| compound | system | theory | remark | energy cost of removing a neutral SiCl group with both fragment and surface held rigid [eV] |
|---|---|---|---|---|
| initially bare Si(100), with buckled dimers (p(2×2)), then modified (added Cl: 3.4 per nm²) | recoil ejection of SiCl from the surface, kick along the outward normal to the group SiCl as a whole, which has 3 Si-Si bonds to the surface and whose Si lies 1.94 Å below the highest atom, 1.18 nm² cell at 0 K | PBEsol on r2SCAN geometries | the same calculation in r2SCAN missed its lab check on differences between elements' cohesive energies | 5.92 |